{"formula": "tetragonal Ir4FeRu4", "sg": "I4/mmm, No. 139", "case": "(101) face, 10.2 Å slab", "xc": "PET-OMat-S (machine-learned potential)", "surface energy [J/m²]": 3.02}
{"formula": "monoclinic Co5Cr", "sg": "Cm, No. 8", "case": "(010) face, 7.4 Å slab", "xc": "PBEsol", "remark": "doubtful", "mean distance to the nearest neighbour [Å]": 2.385, "distance between the film's outermost nuclei [Å]": 6.275, "shortest distance between two atoms [Å]": 2.370}
{"formula": "Ga3In3STe5", "case": "neutral Te_S in a sheet, 60-atom supercell, referenced to the pure elements", "xc": "LDA", "remark": "doubtful: it includes the strain energy of another functional's geometry", "defect formation energy [eV]": 0.45}
{"formula": "orthorhombic GeSi4O10", "sg": "F222, No. 22", "case": "neutral v_O (site 3 of 3), 30-atom supercell, referenced to the pure elements", "xc": "HSE06", "remark": "doubtful: two programs disagree under PBEsol", "defect formation energy [eV]": 5.81}
{"formula": "tetragonal Al4NiPt2Ru", "sg": "I4/mmm, No. 139", "case": "neutral Ru_Al, 32 atoms per supercell", "xc": "SOGGA", "density of states within about 0.4 eV of the Fermi level [states/eV per atom]": 0.388}
{"formula": "AlZr3C2 MAX phase", "sg": "P63/mmc, No. 194", "case": "Pb_Zr (6-fold site), 1/18 substitution", "xc": "HSE06", "substitution energy [eV]": 8.18}
{"formula": "tetragonal Pt3Rh2", "sg": "I4/mmm, No. 139", "case": "(110) face, 3.9 Å slab", "xc": "BEEF-vdW", "remark": "doubtful: it includes the strain energy of another functional's geometry", "surface energy [J/m²]": 1.99}
{"formula": "monoclinic SnMg3STeSe2", "sg": "Cm, No. 8", "xc": "PBEsol", "median energy of the optical transitions [eV]": 3.741, "energy of mixing from Mg3SnSSe3 and Mg3SnSTe3 in the Cm structure [meV/atom]": 12.17, "hole mass (harmonic mean over directions) [m_e]": 0.408}
{"formula": "K2CaSnO4", "sg": "P2/m", "case": "neutral K vacancy (site 2 of 2), 32-atom cell", "xc": "r2SCAN+D3(BJ)-ATM", "net spin moment of the cell [μB]": 1, "largest spin moment on one atom [μB]": 0.145}
{"formula": "tetragonal In3Hf5", "sg": "P4/mmm, No. 123", "case": "(110) face, 10.9 Å slab", "xc": "r2SCAN", "work function [eV]": 3.98}
{"formula": "monoclinic Sn2Pb3S4Se", "sg": "C2, No. 5", "case": "Ge_Pb (site 3 of 3), 1/15 substitution", "xc": "r2SCAN", "remark": "doubtful", "substitution energy [eV]": 0.94}
{"formula": "rhombohedral ZnRh2Ba", "sg": "R-3m, No. 166", "xc": "r2SCAN+SOC", "remark": "doubtful: it includes the strain energy of another functional's geometry", "energy of formation [eV per atom]": -0.35}
{"formula": "monoclinic Bi2Sc3Se", "sg": "C2/m, No. 12", "case": "S_Se, 1/6 substitution", "xc": "r2SCAN", "density of states within about 0.4 eV of the Fermi level [states/eV per atom]": 0.441}
{"formula": "orthorhombic CuAu2Pd5", "sg": "Pbam, No. 55", "xc": "optB88-vdW", "density of states within about 0.4 eV of the Fermi level [states/eV per atom]": 1.049}
{"formula": "trigonal Cu2MgCaP2", "sg": "P-3m1, No. 164", "xc": "PET-OMAD-S (machine-learned potential)", "energy of formation [eV per atom]": -0.69}
{"formula": "trigonal MnCsO6At", "sg": "P312, No. 149", "case": "neutral Cs_i, 27 atoms per supercell", "xc": "BEEF-vdW", "net spin moment of the cell [μB]": 8, "largest spin moment on one atom [μB]": 2.502}
{"formula": "Al4P3As", "sg": "P3m1", "case": "Si substituting for As, 1 in 4", "xc": "WC", "remark": "doubtful: it includes the strain energy of another functional's geometry", "substitution energy [eV]": 2.03}
{"formula": "rhombohedral RuLu6O12", "sg": "R-3, No. 148", "case": "neutral Li_i, 38 atoms per supercell", "xc": "r2SCAN", "largest shift of a host atom [Å]": 0.182}
{"formula": "tetragonal AlInZr6", "sg": "P4/mmm, No. 123", "case": "Zn_In, 1/4 substitution", "xc": "MACE-MPA-0 (machine-learned potential)", "substitution energy [eV]": 0.52}
{"formula": "Ba2OsRhO6", "sg": "R-3", "xc": "HSE06", "remark": "doubtful", "computed band gap [eV]": 1.04}
{"formula": "tetragonal PtRh2Sc3", "sg": "P4/mmm, No. 123", "case": "(101) face, 9.1 Å slab", "xc": "PBEsol", "work function [eV]": 3.42}
{"formula": "tetragonal Rh14FeV", "sg": "P4/mmm, No. 123", "xc": "PBEsol", "density of states within about 0.4 eV of the Fermi level [states/eV per atom]": 1.196, "spin polarisation near the Fermi level [%]": 3.63, "largest spin moment on one atom [μB]": 2.811}
{"formula": "B2 ZnTi", "case": "neutral Ti_Zn, 32 atoms per supercell", "xc": "WC", "remark": "doubtful: the moment doesn't fit the electron count, so bands are partly filled on this k-mesh", "net spin moment of the cell [μB]": 2.801, "largest spin moment on one atom [μB]": 0.906}
{"formula": "tetragonal NiCoCaGe2", "sg": "I-4m2, No. 119", "case": "neutral Ge_i, 25 atoms per supercell", "xc": "PBEsol", "density of states within about 0.4 eV of the Fermi level [states/eV per atom]": 0.619, "spin polarisation near the Fermi level [%]": -0.21, "net spin moment of the cell [μB]": 1.62, "largest spin moment on one atom [μB]": 0.355}